HSE06 on r2SCAN geometries run on amorphous InGaZnO₄ with a low mass density of 5.53 g cm⁻³, In atom (bonded to 6 O at 2.06 to 2.30 Å), melt-quench model no. 8, without defects (remark: such values missed their lab check, which had only other elements; a learned potential made the glass) finished: indium-115 quadrupolar coupling C_Q = -215 MHz